First-principles data

Task: estimate the PBE result for a slab model of the (100) surface of zirconium trialuminide (ZrAl₃) (approx. thickness 8 Å, Co instead of the outermost Al).
Answer: avg. NN distance rNN 2.467 Å, vertical distance between the top and bottom atoms 5.883 Å and separation between a replacement atom and the closest atom in the rest of the thin film 2.404 Å

Q: What does PBE give for the (001) surface of WMo in P21/m (20.7 Å film)?
A: The avg. NN distance rNN is 2.678 Å, the slab thickness between the outermost nuclei is 19.08 Å and the shortest interatomic distance is 2.551 Å.

Q: What does PBEsol give for a slab model of the (110) surface of indium monoarsenide (InAs) (approx. thickness 9 Å, P instead of the outermost As)?
A: The avg. NN distance rNN is 2.563 Å, the vertical distance between the top and bottom atoms is 6.734 Å and the separation between a replacement atom and the closest atom in the rest of the thin film is 2.547 Å.

Q: What does r²SCAN give for the (0001) surface of lutetium oxide fluoride (LuOF) in R-3m, No. 166 (6.2 Å slab)?
A: The avg. NN distance rNN is 2.246 Å, the slab thickness between the outermost nuclei is 4.487 Å and the shortest interatomic distance is 2.229 Å.

Task: estimate the PBE result for the (100) surface of CdZn₂O₃ in C2, No. 5 (10.2 Å slab).
Answer: avg. NN distance rNN 1.992 Å, slab thickness between the outermost nuclei 8.495 Å and shortest interatomic distance 1.884 Å

Task: estimate the PBEsol result for the (11-20) surface of AlBNAs in R3m, No. 160 (6.5 Å slab).
Answer: avg. NN distance rNN 1.718 Å, slab thickness between the outermost nuclei 5.608 Å and shortest interatomic distance 1.419 Å

Q: What does PBE give for the (11-20) surface of Mg₂Sn₂As₃ in R3m, No. 160 (10.1 Å slab)?
A: The avg. NN distance rNN is 2.655 Å, the slab thickness between the outermost nuclei is 8.707 Å and the shortest interatomic distance is 2.562 Å.

Task: estimate the PBEsol result for a slab model of the (001) surface of RhCo (approximately 8 Å in thickness, {10-11}-oriented in the parent hexagonal frame, platinum in place of the outermost cobalt).
Answer: avg. NN distance rNN 2.512 Å, vertical distance between the top and bottom atoms 6.268 Å and separation between a replacement atom and the closest atom in the rest of the thin film 2.492 Å

Q: What does PBEsol give for the (100) surface of TiPdSi₂ in Pmn2₁, No. 31 (9.8 Å slab)?
A: The avg. NN distance rNN is 2.486 Å, the slab thickness between the outermost nuclei is 8.016 Å and the shortest interatomic distance is 2.436 Å.

Q: What does PBE+D3(BJ) give for a sheet of BiSbTe3 in P2/m (1 layer)?
A: The avg. NN distance rNN is 3.037 Å, the vertical distance between the top and bottom atoms is 7.531 Å, the a-axis length is 4.292 Å and the lattice parameter b is 7.455 Å.

Q: What does LDA give for the (100) surface of ordered NiGe₀.₅Si₀.₅ in P2₁, No. 4 (9.1 Å slab)?
A: The avg. NN distance rNN is 2.305 Å, the slab thickness between the outermost nuclei is 7.991 Å and the shortest interatomic distance is 2.222 Å.

Q: What does PBEsol give for the (110) surface of full-Heusler TiCo₂Sn (8.5 Å slab)?
A: The avg. NN distance rNN is 2.445 Å, the slab thickness between the outermost nuclei is 6.864 Å and the shortest interatomic distance is 2.353 Å.

Task: estimate the PBEsol result for the (110) surface of LiMgPtSn in F-43m, No. 216 (9.1 Å slab).
Answer: avg. NN distance rNN 2.700 Å, slab thickness between the outermost nuclei 8.850 Å and shortest interatomic distance 2.587 Å

Q: What does rev-vdW-DF2 give for a sheet of Ge2SSe in P21/m (3 layers)?
A: The avg. NN distance rNN is 2.485 Å, the vertical distance between the top and bottom atoms is 13.38 Å and the average layer-to-layer distance is 5.375 Å.

Q: What does PBE give for the (010) surface of TiNiGe2 in Pmn21 (11.8 Å film)?
A: The avg. NN distance rNN is 2.488 Å, the slab thickness between the outermost nuclei is 10.51 Å and the shortest interatomic distance is 2.418 Å.

Task: estimate the PBEsol result for the (0001) surface of TiTa₂ in P-3m1, No. 164 (8.5 Å slab).
Answer: avg. NN distance rNN 2.662 Å, slab thickness between the outermost nuclei 6.873 Å and shortest interatomic distance 2.580 Å

Q: What does PBE give for a two-dimensional crystal of InGa₅S₆?
A: The avg. NN distance rNN is 2.373 Å, the vertical distance between the top and bottom atoms is 4.733 Å, the a-axis length is 6.364 Å, the mean In–neighbor distance (4 nearest neighbors) is 2.554 Å and the mean Ga–neighbor distance (4 nearest neighbors) is 2.402 Å.

Q: What does PBE give for the (001) surface of cobalt metal (Co) in Fm-3m, No. 225 (3.5 Å slab)?
A: The avg. NN distance rNN is 2.371 Å, the slab thickness between the outermost nuclei is 1.593 Å and the shortest interatomic distance is 2.371 Å.

Task: estimate the PBEsol result for the (101) surface of Na₂Au in I4/mcm, No. 140 (11.0 Å slab).
Answer: avg. NN distance rNN 2.891 Å, slab thickness between the outermost nuclei 9.792 Å and shortest interatomic distance 2.737 Å

Q: What does PBE+D3(BJ) give for a two-dimensional crystal of ordered Sn₀.₅Ge₀.₅Sb₂Se₄ in Cm, No. 8 (1L)?
A: The avg. NN distance rNN is 2.774 Å, the vertical distance between the top and bottom atoms is 10.61 Å, the a-axis length is 4.000 Å and the lattice parameter b is 6.933 Å.

Task: estimate the PBE result for the (11-20) surface of ordered Hf₀.₇₅Zr₀.₂₅ in P-6m2, No. 187 (4.8 Å slab).
Answer: avg. NN distance rNN 2.982 Å, slab thickness between the outermost nuclei 3.033 Å and shortest interatomic distance 2.952 Å

Task: estimate the PBEsol result for the (11-20) surface of Cd₂AsCl in R3m, No. 160 (4.4 Å slab).
Answer: avg. NN distance rNN 2.527 Å, slab thickness between the outermost nuclei 3.320 Å and shortest interatomic distance 2.509 Å

Q: What does PBEsol give for the (10-10) surface of Y₂CO in R-3m, No. 166 (5.0 Å slab)?
A: The avg. NN distance rNN is 2.218 Å, the slab thickness between the outermost nuclei is 4.849 Å and the shortest interatomic distance is 2.111 Å.

Task: estimate the PBEsol result for the (100) surface of β-lithium metagallate (5.4 Å slab).
Answer: avg. NN distance rNN 1.807 Å, slab thickness between the outermost nuclei 3.190 Å and shortest interatomic distance 1.803 Å